DFT results

SiOCH, modeled as methylated amorphous SiO2 with 2.8 Si-CH3 and 1.4 OH per nm², bis(ethylcyclopentadienyl)ruthenium adsorbed on a full inhibitor layer of butanoic acid (bound by nPrCOOH + OH* → C4H7O2* + H2O; 0.7 per nm²), surface cell area 1.45 nm² | transition-state theory on optB88-vdW//r2SCAN+rVV10 (remark: not checked against measurements; one patch of a glass that a learned potential made; the slab may have a lower form; with estimated vibrations) | Arrhenius activation energy of molecular desorption at 250 °C: 0.80 eV | log10(k_des/s⁻¹) for molecular desorption at 150 °C: 8.7 | log10(k_des/s⁻¹) for molecular desorption at 250 °C: 10.6 | log10(k_des/s⁻¹) for molecular desorption at 350 °C: 11.8